- TiMoS2Se2 (P3m1), neutral Se vacancy (next to 3 Mo), 24-atom cell: rev-vdW-DF2 density of states within about 0.4 eV of the Fermi energy 0.441 states/eV per atom
- HfTiGe₂ (Amm2, no. 38), Zr_Hf center, 25% Zr-doped: r2SCAN meta-GGA density of states within about 0.4 eV of the Fermi energy 0.435 states/eV per atom
- Nb₂AlN₃ (C2/m, no. 12), S_N center (next to 3 Al and 3 Nb), on 1 of 18 sublattice sites: r2SCAN meta-GGA density of states within about 0.4 eV of the Fermi energy 0.291 states/eV per atom
- dhcp aluminium, V_Al⁰ center (site 2 of 2), calculated in a cell of 48 atoms: DFT-LDA (remark: doubtful) density of states within about 0.4 eV of the Fermi energy 0.426 states/eV per atom